Simulation summary

1. isolated Pd adatom at the A step of stepped Ru(0001) (square microfacet): transition-state theory on r²SCAN+rVV10 with PBEsol's prefactor (remark: this method missed its lab check on barriers; the slab's magnetism may be an artefact) rate per path of descending the step by a hop (25 °C) 3.1 s⁻¹, rate per path of descending the step by a hop (100 °C) 740 s⁻¹, rate per path of descending the step by a hop (250 °C) 380000 s⁻¹, rate per path of descending the step by a hop (400 °C) 1.2e+07 s⁻¹
2. the aqueous cleavage of the Si-C bond of SiF3-C≡CH (a cluster model of a low-k film, as made or after a plasma) by water, 3 further explicit waters, in pure water, associative path: ωB97M-V/C-PCM//B3LYP-D4 (remark: this method missed its lab check; in ωB97M-V/SMD it lies below a neighboring minimum, so is no barrier from that side) Gibbs energy of the second transition state relative to the separated reactants (H transfer, 25 °C) 12.9 kJ/mol
3. amorphous In-Ga-Zn oxide (In:Ga:Zn = 2:3:1), O atom (bonded to 1 In, 2 Ga and 1 Zn at 1.88 to 2.54 Å), defect-free, quenched sample 7: LAK on r²SCAN geometries (remark: such values missed their lab check; a learned potential made the glass) quadrupole coupling C_Q of ¹⁷O -1.89 MHz
4. tetragonal strontium titanium trioxide [I4/mcm], aluminum–hydrogen defect pair (Al(Ti)–H(i)), charge 0, C1 but nearly Cs symmetry, local vibrational mode: the highest of 3, mainly a stretch of O-H: r2SCAN meta-GGA (remark: the perfect host has unstable modes in r2SCAN) share of the mode's kinetic energy (on the defect's H) 0.94, share of the mode's kinetic energy (on an O 0.97 Å from the defect's H) 0.06, angle of the motion from the c axis (for the defect's H) 81 degrees
5. a-GaZnO (Ga:Zn = 2:1), Ga atom (bonded to 4 O; 3.73 Å from the defect) at an O vacancy (charge +2; the missing O was bonded to 2 Ga and 1 Zn; nearest metals Ga at 1.8 Å, Zn at 2.3 Å, Ga at 2.4 Å, Ga at 3.1 Å and Ga at 3.1 Å): LAK on r²SCAN geometries (remark: such values missed their lab check; a learned potential made the glass) quadrupole coupling C_Q of ⁷¹Ga -16.2 MHz
6. amorphous mixed oxide of indium, gallium and zinc in the atomic proportions 2:1:2, O atom (bonded to 2 In and 1 Ga; 2.15 Å from the defect) at interstitial H (charge +1; as a hydroxyl; nearest metals Ga at 2.4 Å, Zn at 2.4 Å, Ga at 2.9 Å, Zn at 3.0 Å and In at 3.3 Å): LAK on r²SCAN geometries (remark: such values missed their lab check; a learned potential made the glass) quadrupole coupling C_Q of ¹⁷O 4.46 MHz
7. amorphous HfO2 with 6.7 OH groups/nm², surface O atom (bonded to 2 Hf, and to Si of the adsorbate; 1.3 Å below the adsorbate-free surface's top heavy atom) beside reacted SiH2 (turned into H3OSi (with OH from the slab, on O)), 0.84 nm⁻² coverage: HSE06 ΔSCF on r²SCAN+rVV10 geometries (remark: its lab check passed, but had no case like this; one small patch, and a learned potential made the glass; other products may be lower) core-level O 1s binding energy (from the vacuum level of the adsorbate-free surface, calibrated to one measured line) 535.76 eV, core-level O 1s binding-energy shift (relative to the substrate's own line) 1.41 eV
8. bare r-GeO2(110) (r = rutile), reaction Ge* + Hhfac(g) → Ge(hfac)* + H* (on O) at a top Ge atom (originally bonded to 5 O), 1.43 nm² supercell: ωB97M-V//r²SCAN+rVV10 (remark: not checked against measurements; sensitive to the slab's thickness) reaction energy of the ligand's uptake -2.64 eV
9. crystalline AlSb (F-43m) containing 6.25 Mg_Al impurities per hundred Al sites (1.1×10²¹ cm⁻³), periodic doping, neutral charge state, lattice vectors held at pristine r2SCAN+rVV10 values, SOC off: TASK on r²SCAN geometries (remark: not checked against measurements) Fermi level below the valence band edge (undoped host with as many holes in rigid bands) 0.283 eV, density of states at the Fermi level (undoped host with as many holes in rigid bands) 5.9e+21 per eV per cm³
10. amorphous In-Ga-Zn oxide (In:Ga:Zn = 3:2:1), Ga atom (bonded to 4 O; 3.88 Å from the defect) at interstitial H (charge -1; as H on metal; nearest metals In at 1.8 Å, In at 2.2 Å, Zn at 2.8 Å, In at 3.2 Å and Ga at 3.4 Å): r2SCAN meta-GGA (remark: not checked against measurements; a learned potential made the glass; usually not the lowest form at this charge; without the cell's charged background, about 0.2 eV higher per unit of positive charge; with the core hole its sign may differ) initial-state Ga 1s binding-energy shift (relative to its element's mean in the defect-free film) -0.20 eV, initial-state Ga 1s binding-energy shift (relative to the same atom without the defect) -0.11 eV
11. gaseous RhCp(vtms), name: (cyclopentadienyl)(vinyltrimethylsilane)rhodium: binary-encounter-Bethe (BEB) theory on Hartree-Fock orbitals with an ωB97M-V threshold (remark: not checked against measurements) total electron-impact ionization cross section at 50 eV 31.5 Å², total electron-impact ionization cross section at 70 eV 33.2 Å², total electron-impact ionization cross section at 100 eV 32.3 Å², total electron-impact ionization cross section at 200 eV 25.6 Å², total electron-impact ionization cross section at 500 eV 15.0 Å², total electron-impact ionization cross section at 1000 eV 9.12 Å²
12. reaction Ni(dmap)* → Ni* + dmap* on Al-terminated NiAl(100), dmap: 1-dimethylamino-2-propoxide: harmonic transition-state theory on RPBE//rev-vdW-DF2 log10 of the forward rate constant in s⁻¹ (200 °C) 7.0, log10 of the forward rate constant in s⁻¹ (300 °C) 8.1, log10 of the forward rate constant in s⁻¹ (400 °C) 8.9, log10 of the backward rate constant in s⁻¹ (300 °C, per site at unit coverages) 9.7
13. orthorhombic (Pca2_1) ZrO2(001) ferroelectric capacitor with Mo(110) electrodes at zero bias, 8 cation planes thick, bcc Mo strained to fit the film, abrupt single-domain model, polarization counted from cubic fluorite, with 1/2 O removed for each outermost cation at its top interface, polarized toward the top interface: TASK on r²SCAN+rVV10 geometries (remark: not checked against measurements) out-of-plane electric field in the film (negative if it opposes the polarization) -2.3 MV/cm
14. N on O's site in amorphous In-Ga-Zn oxide (In:Ga:Zn = 5:1:6), at an O site originally bonded to Ga at 1.82 Å, Zn at 1.85 Å, In at 2.06 Å: HISS (remark: a learned potential made the glass; not checked against measurements, and a related check on crystals missed; one site in one model) transition level below conduction band (+1/-1) 1.01 eV
15. Mg grain-boundary diffusion in fcc Al along the Σ5 (210)[001] symmetric tilt boundary: DFT (PBEsol) (remark: the same calculation in r2SCAN missed its lab check) activation energy including any defect formation (along [001]) 1.02 eV, activation energy including any defect formation (along [1-20]) 1.19 eV, activation energy in the easiest direction minus the bulk's -0.31 eV, activation energy in the easiest direction minus the bulk's, plus the segregation energy -0.65 eV
16. hydroxylated wurtzite ZnO(0001), with 5.6 bridging OH per nm², ordered monolayer of the silanetriol C18H40O3Si (O-H* + R-Si(OH)3 → O-Si(OH)2R* + H2O, R = octadecyl), 3.7 molecules per nm², 2 per cell: rev-vdW-DF2 (remark: the polar slab has an unscreened field; the silanes aren't cross-linked; protons moved, so the layer isn't quite the equation's product; includes a rearrangement of the surface) number of gauche bonds in the tails 0 per cell, mean number of bonds to the surface 2.5 per molecule, mean bond length from the molecule's Si to the surface's O 1.65 Å, mean bond length from the molecule's O to the surface's Zn 2.03 Å
17. MoO2I2 adsorbed on Zn-precovered Mo(110) with 14.3 Zn atoms per nm², supercell area of 1.12 nm²: rev-vdW-DF2 (remark: an adsorbed state may be short-lived; it may split as it lands) net Bader charge on the adsorbate -1.23 e, work function change on adsorption 0.22 eV, highest harmonic wavenumber of the adsorbate 798 cm-1
18. Si(110) slab with H atoms on the remaining surface sites, gain peak (mostly the Si-H stretch of SiH bonded to three Si) in the infrared difference spectrum (after less before, reacting groups only, field normal to the surface, 20 cm-1 line width) of the step Cl* + H* → HCl(g) (at two top atoms that face each other across a trough (Ge-Cl and Ge-H)), 1.3 nm² surface cell: r²SCAN+rVV10 (remark: not checked against measurements; the product may have lower forms) infrared intensity gained (per cell, as that of one line of the same height) 9.2 km/mol
19. 2H-aluminium nitride, carbon–magnesium defect pair (C(N)–Mg(Al)), charge 0, spin 1, about Cs symmetry, nucleus: Al with 3 N at 1.85 to 1.88 Å and 1 C at 2.01 Å, 2.01 Å from the atom with the most spin, mean of 2 alike: r²SCAN on HSE06 geometries (remark: the ground state is unsure) quadrupole coupling eQVzz/h of ²⁷Al 8.29 MHz, net spin on the atom (in its Voronoi cell) 0.052 electrons
20. substoichiometric antipolar Pbca ZrO2 missing 3.12% of its oxygen atoms, with the vacancies uncompensated, lattice-matched to the (001) plane of the polar phase at 0% biaxial strain, in its own lowest-energy orientation, Zr32O62 supercell: HSE06 on r²SCAN+rVV10 geometries (remark: not checked against measurements) highest filled level relative to the polar Pca21 film's (aligned at the anions) 0.14 eV, lowest empty level relative to the polar Pca21 film's (aligned at the anions) -0.16 eV
21. O3* → O2* + O* on Ir(211) with 9.1 × 10¹⁴ O atoms/cm² present beforehand, supercell area of 1.09 nm²: r²SCAN+rVV10//rev-vdW-DF2 (remark: the same calculation in rev-vdW-DF2 missed its lab check on clean surfaces' barriers; the layer rearranges into a higher form than its reference, and a lower one may exist; an adsorbed state may be short-lived; it may split as it lands; the layer has a lower arrangement that the search missed; the search may have missed a lower arrangement of the layer; no saddle, as the path falls straight to the products) energy of the proposed path's top above the adsorbed reactant 0.20 eV
22. zinc-blende GaP [F-43m], Ga on P's site, in its lowest form at each charge: DD-r²SCAN (remark: the spin is unsure; not checked against measurements) relaxation volume (charge 0) 8.2 Å³, slope of the formation energy with tensile biaxial strain in the (001) plane (charge 0, minimum over orientations) -81 meV/%, slope of the formation energy with tensile biaxial strain in the (001) plane (charge 0, maximum over orientations) -39 meV/%, slope of the formation energy with tensile strain under uniaxial stress along [110] (charge 0, minimum over orientations) -72 meV/%, slope of the formation energy with tensile strain under uniaxial stress along [110] (charge 0, maximum over orientations) -7 meV/%
23. the gas-phase protolysis HfF4 + CH3C(O)OH → Hf(CH3C(O)O)F3 + HF: ωB97M-V//ωB97X-D3(BJ) Eckart tunneling factor at the highest transition state (100 °C) 1, Eckart tunneling factor at the highest transition state (200 °C) 1, Eckart tunneling factor at the highest transition state (300 °C) 1, Eckart tunneling factor at the highest transition state (400 °C) 1
24. monoclinic Hf0.5Zr0.5O2 (P21/c) alloyed with Y and W at 6.25% and 3.12% of the metal sites, respectively, zero external stress, random alloy modelled by one Zr15Hf14Y2WO64 SQS: DFT-LDA (remark: not checked against measurements) mean optical permittivity 5.19